DFT results

[r2SCAN+D3(BJ)] rhombohedral bismuth telluride, As-on-Te substitution (AsTe) (3-fold site), 1 out of 21: substitutional energy = 1.17 eV
[r2SCAN+D3(BJ)-ATM] silver copper tin sulfide (Ag2CuSnS4) [I-4], Al-on-Sn substitution (AlSn), 1 out of 4: N(E) within ~0.4 eV of E_F = 0.579 states/eV per atom
[vdW-DF-cx] SrAc2S2H4(100) slab [I4/mmm], 4.2 Å thick film (remark: doubtful: it includes the strain energy of another functional's geometry): γ_surf = 0.87 J/m^2
[GGA-PBEsol] Hf2CSe [R3m], Mo-on-Hf substitution (MoHf) (site 1 of 2), 1 out of 14: substitutional energy = 2.72 eV
[r2SCAN+rVV10+SOC] titanium tin platinum selenide (TiSn2PtSe8) [P2/m], neutral Se-site vacancy (VSe) (next to 2 Sn and 1 Ti), 24-atom host supercell: N(E) within ~0.4 eV of E_F = 0.178 states/eV per atom
[HSE] VCr3 [P4/mmm], neutral V vacancy, 32-atom cell: N(E) within ~0.4 eV of E_F = 0.517 states/eV per atom
[TASK] gallium aluminum phosphide (GaAl5P6) [R3], neutral Al-site vacancy (VAl) (site 2 of 3), 48-atom host supercell: net spin magnetic moment per cell = 2.994 μB, maximum local spin moment = 0.306 μB
[AM05] strontium magnesium phosphide (Sr3MgP) [Pm-3m], Sb-on-P substitution (SbP), 1 out of 8: N(E) within ~0.4 eV of E_F = 0.902 states/eV per atom
[r²SCAN] Co-Ga-Al compound Co4GaAl3 [Pmmm], Fe-on-Al substitution (FeAl) (site 2 of 2), 1 out of 12 (remark: doubtful): N(E) within ~0.4 eV of E_F = 0.339 states/eV per atom, spin polarization P close to the Fermi level = 30.67 %, net spin magnetic moment per cell = 6.841 μB, maximum local spin moment = 3.100 μB
[GGA-PBEsol] yttrium scandium indium nitride (YSc3In2N6) [P3m1], neutral interstitial F (F_i), 48-atom cell, chemical potentials of the pure elements: energy of formation = -0.26 eV
[GGA-PBEsol] Ti2Ni2GeSi [Pmc21]: bulk elastic modulus = 181 GPa
[HSE] Pb7F12Cl2 [P-6], neutral F vacancy (1-fold site), 42-atom cell, from the pure elements: energy of formation = 4.98 eV